First-principles data

YbBi2O4Br in P4/mmm
functional: r2SCAN
net magnetic moment μ: 0.00 μB per atom

GaVMo3S8 in R3m
functional: r2SCAN
net magnetic moment μ: 0.15 μB per atom

Ti3ZnIn2 in P4/mmm
functional: r2SCAN
net magnetic moment μ: 0.25 μB per atom

Ra2YbAmO6 in Fm-3m
functional: r2SCAN
net magnetic moment μ: 0.10 μB per atom

LiCeSnCl6 in P-31c
functional: r2SCAN+U
net magnetic moment μ: 0.11 μB per atom

CsCrV2O7 in P2/c
functional: r2SCAN+U
net magnetic moment μ: 0.27 μB per atom

CeCu3Cr4O12 in Im-3
functional: r2SCAN+U
net magnetic moment μ: 0.05 μB per atom

BiMoO4 in Pnc2
functional: r2SCAN+U
net magnetic moment μ: 0.00 μB per atom

Fr2KCuF6 in Fm-3m
functional: r2SCAN
net magnetic moment μ: 0.00 μB per atom

Hf5Co2Bi2 in Cmce
functional: r2SCAN
net magnetic moment μ: 0.00 μB per atom

TiPd2Zn2In in P-3m1
functional: r2SCAN
net magnetic moment μ: 0.00 μB per atom

HfMnRuAl in F-43m
functional: r2SCAN
net magnetic moment μ: 0.96 μB per atom

MnAuAl2 in P4/mmm
functional: r2SCAN
net magnetic moment μ: 0.00 μB per atom

Ni6AlAs in P4/mmm
functional: r2SCAN
net magnetic moment μ: 0.04 μB per atom

ScNb3Fe8 in R3m
functional: r2SCAN
net magnetic moment μ: 1.35 μB per atom

Zn2NiO4 in Imma
functional: r2SCAN+U
net magnetic moment μ: 0.00 μB per atom

NpPuTe6 in Amm2
functional: r2SCAN+rVV10
net magnetic moment μ: 1.09 μB per atom

Cs2TlCrBr6 in Fm-3m
functional: r2SCAN+U+rVV10
net magnetic moment μ: 0.00 μB per atom

BiMn7O12 in Cm
functional: r2SCAN+U
net magnetic moment μ: 1.40 μB per atom

ZrCrCo in Amm2
functional: r2SCAN
net magnetic moment μ: 0.76 μB per atom

K2ReF7 in C2/c
functional: r2SCAN
net magnetic moment μ: 0.00 μB per atom

V6CoAs in Pm-3
functional: r2SCAN
net magnetic moment μ: 0.28 μB per atom

Tl2Ce2MnSe6 in C2/m
functional: r2SCAN+rVV10
net magnetic moment μ: 0.45 μB per atom

RbCu2(SO4)2(OH)·H2O in Cm
functional: r2SCAN+U
net magnetic moment μ: 0.00 μB per atom

Sr3Al2NpO9 in P-3m1
functional: r2SCAN
net magnetic moment μ: 0.00 μB per atom

Cs4Ce3AgS8 in R-3m
functional: r2SCAN+rVV10
net magnetic moment μ: 0.06 μB per atom

C12H20Cl8N2Ni3O2 in P-1
functional: r2SCAN+rVV10
net magnetic moment μ: 0.00 μB per atom

CsMo4O4(P3O10)(P2O7)2 in P-1
functional: r2SCAN+U
net magnetic moment μ: 0.00 μB per atom

Y2TiGaN in P4/mmm
functional: r2SCAN
net magnetic moment μ: 0.34 μB per atom

Cs2NaVF6 in C2/m
functional: r2SCAN+U
net magnetic moment μ: 0.20 μB per atom

AcCoPH in P4/nmm
functional: r2SCAN
net magnetic moment μ: 0.19 μB per atom

SrEuNiO2Br2 in I4mm
functional: r2SCAN+U
net magnetic moment μ: 0.00 μB per atom